DFT results

With DFT (r2SCAN), we obtain for SrAg2GaZn in Imm2 a calculated band gap of 0.00 eV.

With HSE03+SOC, we obtain for KLu2NbO6 in R3 (remark: without LO-TO splitting) a highest zone-center phonon of 710 cm-1.